the gas-phase ion-pair formation e⁻ + GeCl2(NCMe) → GeCl(NCMe)⁺ + Cl⁻ + e⁻ (NCMe: acetonitrile) was studied in CCSD(T)//ωB97X-D3(BJ) (remark: not checked against measurements), where its thermochemical threshold Eth(0 K) equals 6.54 eV.
The reaction HfCp2Me2 → Hf(C5H5)2Me* + Me* (opening one of the surface's Si-Si bonds; HfCp2Me2 = bis(cyclopentadienyl)dimethylhafnium) on H-passivated Si(100)-2×1 with each dimer atom bonded to one H (surface cell area 1.18 nm²) was studied in r2SCAN+rVV10 (remark: not checked against measurements), where its adsorbed-product state energy with respect to the isolated reactants equals -0.44 eV.
the reaction MoO2I* → MoOI* + O* on Si-terminated tetragonal MoSi2(112) was studied in r2SCAN+rVV10//rev-vdW-DF2 (remark: the same calculation in rev-vdW-DF2 missed its lab check; the surface itself rearranges; only an estimate, as no saddle converged), where its forward activation barrier from the adsorbed reactant equals 0.67 eV.
(benzene)(1,3-cyclohexadiene)ruthenium adsorbed on bare W(110) slab (lateral cell area 1.13 nm², under 10 Pa of gas) was studied in transition-state theory on rev-vdW-DF2//r2SCAN+rVV10 (remark: this method missed its lab check on desorption; crowded by its periodic images; the adsorbed molecule has a nearly broken bond), where its base-10 logarithm of the equilibrium fractional coverage of the intact adsorbate at 250 °C, without reactions equals 0.0.
Within GGA-PBEsol, the band of the skeletal bend at C bonded to C and two O (mixed with the skeletal bend at Hf bonded to seven O; symmetric C-F stretch of CF bonded to C and two F; the higher in wavenumber of 2 such; one mode per cell) at the reacting site after the step OH* + CF3COOH → O2CCF3* + H2O on hydroxylated m-HfO2(-111) surface (OH coverage: 2.3 nm⁻² terminal, 2.3 nm⁻² bridging) (1.3 nm² surface cell) (remark: not checked against measurements; the product may have lower forms) is found to have an integrated IR absorption intensity per cell, polarised along the surface normal of 13 km/mol.
Within HSE06 on r2SCAN geometries, a Zn atom (bonded to 5 O; 3.83 Å from the defect) at an O vacancy holding two H (charge 0; as two H on metals; the missing O was bonded to 3 Ga; nearest metals Ga at 1.8 Å, Ga at 2.0 Å, Ga at 2.4 Å, Ga at 2.8 Å and Zn at 3.2 Å) in amorphous mixed oxide of indium, gallium and zinc in the atomic proportions 1:4:1 (remark: such values missed their lab check; a learned potential made the glass) is found to have a zinc-67 quadrupolar coupling C_Q of -8.5 MHz.
Within r2SCAN + transition-state theory, hydrogen interstitial (H_i) in a-In-Ga-Zn-O with In:Ga:Zn = 10:1:1 (independent structural model 6 with 177 atoms) (remark: a learned potential made the glass; the activation energy is too high, to judge by measurements) is found to have a lg(D / cm² s⁻¹) at 100 °C for q = +1 of -17.7, a lg(D / cm² s⁻¹) at 200 °C for q = +1 of -14.1, a lg(D / cm² s⁻¹) at 300 °C for q = +1 of -11.9 and a lg(D / cm² s⁻¹) at 400 °C for q = +1 of -10.3.
the symmetric Σ19 [-111] tilt boundary on (532) planes in CsCl-type NiAl was studied in GGA-PBEsol (remark: not checked against measurements; may depend on the cell's size), where its GB energy equals 0.998 J m-2.
Within PBEsol on r2SCAN+rVV10 geometries, Ce-alloyed SrTiO3 perovskite with 1 Ce on the Ti sublattice per 8 formula units (stress-free, space group R3, pseudocubic axes a ≤ b ≤ c) (remark: not checked against measurements) is found to have a mean Z*aa(Sr) of 2.54 e, an average Born effective charge of Sr along the b axis of 2.54 e, an avg. Sr Born effective charge (BEC, cc component) of 2.54 e, a mean Z*aa(Ti) of 6.16 e, an average Born effective charge of Ti along the b axis of 6.16 e and an avg. Ti Born effective charge (BEC, cc component) of 6.16 e.
Within rev-vdW-DF2//r2SCAN+rVV10, the reaction C7H5O* + H2 → benzaldehyde + H* at a full inhibitor layer of benzaldehyde (bound by benzaldehyde → C7H5O* + ½ H2; 2.0 per nm²) on bare Mo(110) slab (surface cell area 1.54 nm²) (remark: r2SCAN+rVV10 missed its lab check on layers' densities and losses; a barrierless path may exist; the saddle covers only part of the step; the saddle may be that of another motion; the top comes before the co-reactant splits) is found to have an activation barrier from the adsorbed state of 0.21 eV, a ΔE‡ relative to the separated reactants of -0.02 eV and a largest barrier from a minimum on the path itself of 0.83 eV.
An O atom (bonded to 2 In and 1 Ga; 3.35 Å from the defect) at interstitial H (charge -1; as H on metal; nearest metals Ga at 1.6 Å, Ga at 2.6 Å, In at 2.7 Å, Zn at 2.9 Å and Ga at 3.0 Å) in amorphous-phase InGaZnO4 was studied in HSE06 on r2SCAN geometries (remark: such values missed their lab check; a learned potential made the glass; usually not the lowest form at this charge), where its NQCC C_Q for ¹⁷O equals 6.20 MHz.
Within r2SCAN+rVV10, a free-standing (0001) film of 7 cation layers cut from wurtzite (P63mc) GaN (bare) (remark: not checked against measurements) is found to have an average cation Bader charge in cation layer 1 (counted from the positive polar surface) of 1.26 e, an average cation Bader charge in cation layer 2 (counted from the positive polar surface) of 1.61 e, an average cation Bader charge in cation layer 3 (counted from the positive polar surface) of 1.62 e, an average cation Bader charge in cation layer 4 (counted from the positive polar surface) of 1.63 e, an average cation Bader charge in cation layer 5 (counted from the positive polar surface) of 1.63 e and an average cation Bader charge in cation layer 6 (counted from the positive polar surface) of 1.64 e.
Within RPBE on r2SCAN+rVV10 geometries, a shorted capacitor of polar (Pca21) Hf0.5Zr0.5O2 (001) on Ti-ended TiN(111) and under W(110) (8 cation planes thick, ordered alloy, rock-salt TiN and bcc W strained to fit the film, abrupt single-domain model, polarization counted from cubic fluorite, at the top electrode) (remark: the same calculation in r2SCAN+rVV10 missed its lab check; includes any change in the interface's bonding) is found to have a change in the interfacial barrier EC − EF on ferroelectric switching (P away from minus toward the electrode) of -0.50 eV.
Ga on C's site in 4H-SiC (P63mc) (4H polytype, hexagonal (h) C site, charge -1, no free-carrier scattering, averaged over directions) was studied in PBEsol (partly with r2SCAN force constants) + T-matrix and Boltzmann transport (remark: the same calculation in r2SCAN missed its lab check on dopants that give free carriers; the defect's scattering is probably a little low), where its number density of defects degrading the 300 K lattice thermal conductivity by 10% equals 1.5e+18 per cm³ and its number density of defects degrading the 300 K lattice thermal conductivity by 50% equals 4.3e+19 per cm³.
gaseous SnH2(OH) (name: dihydrido(hydroxo)tin) was studied in ωB97X-D3(BJ), where its Hirshfeld charge q(Sn) equals 0.40 e, its Hirshfeld charge of the least positive terminal H on the central Sn equals -0.09 e, its maximum Hirshfeld charge among terminal H ligands on the Sn center equals -0.08 e, its q_Hirshfeld(OH) equals -0.23 e, its Hirshfeld spin population ρ_spin(Sn) equals 0.72 and its min. Hirshfeld spin pop. per terminal H on central Sn equals 0.08.
Within r²SCAN, S substituting for Si at the coincidence interface of tetragonal MoSi2(110) with Ti-terminated TiN(111) (one solute atom per 0.71 nm², matched at 4:9 surface cells, rotated by 0.1°, TiN strained by 0.9% and 0.6%) (remark: not checked against measurements; an idealized interface, with no sites tried inside the TiN; the conductor would break within itself first) is found to have an energy of segregation to the TiN free surface created by fracture, from a substitutional site in bulk MoSi2 (negative if exothermic) of -4.40 eV.